{"compound": "perovskite-type SrTiO3/SrZrO3 superlattice with (001) interfaces", "system": "2 and 2 cation planes in turn, stress-free, space group Pmc21, pseudocubic axes a ≤ b, single domain at 0 K and fixed strain", "method": "DFT-LDA", "remark": "the same calculation in r2SCAN+rVV10 missed its lab check; the cell is polar, so this may be a frozen ferroelectric's response; omits the quantum motion that keeps real SrTiO3 non-polar", "permittivity between fields of ±1 MV/cm (normal to the layers)": 53.3, "polarization induced by 1 MV/cm (normal to the layers) [μC/cm²]": 4.63, "energy density stored at 1 MV/cm (normal to the layers) [J/cm³]": 2.31}
{"compound": "1 Al_Mg + 1 Li_Mg in 16-formula-unit rock-salt MgO", "system": "lowest-energy arrangement found, stress-free relaxation, SG I4/mmm, pseudocubic axes chosen so a ≤ b ≤ c, single domain at 0 K with strain fixed", "method": "GGA-PBEsol", "remark": "not checked against measurements; r2SCAN+rVV10 misses the rise in permittivity seen in real (Be,Mg)O films", "permittivity between fields of ±1 MV/cm (along b)": 10.9, "polarization induced by 1 MV/cm (along b) [μC/cm²]": 0.88, "energy density stored at 1 MV/cm (along b) [J/cm³]": 0.44}
{"compound": "perovskite cell of 8 BaZrO3 units with 2 of its zirconium atoms replaced by hafnium", "system": "one quasi-random cell, stress-free, space group Cmcm, pseudocubic axes a ≤ b ≤ c, single domain at 0 K and fixed strain", "method": "GGA-PBEsol", "remark": "not checked against measurements; its symmetry isn't settled", "permittivity between fields of ±1 MV/cm (along a)": 52.0, "polarization induced by 1 MV/cm (along a) [μC/cm²]": 4.51, "energy density stored at 1 MV/cm (along a) [J/cm³]": 2.25}
{"compound": "rs-CaO (16-f.u. supercell, 1 Ca replaced with Sr)", "system": "stress-free, space group Im-3m, pseudocubic axes a ≤ b ≤ c, single domain at 0 K and fixed strain", "method": "r2SCAN+rVV10 with PBEsol's Born charges and ε∞", "remark": "not checked against measurements", "permittivity between fields of ±1 MV/cm (along c)": 14.7, "polarization induced by 1 MV/cm (along c) [μC/cm²]": 1.22, "energy density stored at 1 MV/cm (along c) [J/cm³]": 0.61}